According to r2SCAN+rVV10, CsGaS3 (space group P21/c) has a bulk elastic modulus of 16 GPa.
At the r2SCAN+rVV10 level, monoclinic C<sub>12</sub>H<sub>10</sub>N<sub>2</sub>NiO<sub>4</sub> (space group C2/c) shows a bulk elastic modulus of 13 GPa.
At the r2SCAN+rVV10 level, hexagonal Ca<sub>3</sub>S<sub>7</sub>Sn<sub>2</sub> (space group P6<sub>3</sub>) shows a bulk elastic modulus of 47 GPa.
According to r2SCAN, orthorhombic CuIn<sub>4</sub>RhSc<sub>2</sub> (space group Amm2) has a bulk elastic modulus of 97 GPa.